r2SCAN+rVV10 predicts that Nb3TeBr3Cl4 in P3m1 has a mean electron effective mass of 2.90 electron masses.

r2SCAN+rVV10 gives rhombohedral Pb<sub>2</sub>PoS in R-3m, #166 a mean electron effective mass of 0.14 electron masses.

r2SCAN meta-GGA predicts that Fr2Ga2Sb2O7 in P-3m1 has a mean electron effective mass of 0.95 electron masses.

r2SCAN+U+rVV10 predicts that trigonal Mn<sub>2</sub>AtBr<sub>3</sub> in P-3m1, #164 has a mean electron effective mass of 1.80 electron masses.

r2SCAN meta-GGA predicts that K2SeBr2F4 in I4/mmm has a mean electron effective mass of 0.47 electron masses.

r2SCAN meta-GGA gives SrEu(CN2)Br2 in Cm a mean electron effective mass of 0.51 electron masses.

r2SCAN+rVV10 predicts that monoclinic C<sub>16</sub>H<sub>8</sub>F<sub>4</sub>N<sub>2</sub> in C2/c, #15 has a mean electron effective mass of 5.40 electron masses.

r2SCAN+rVV10 predicts that PrHAt2 in R3m, no. 160 has a mean electron effective mass of 0.71 electron masses.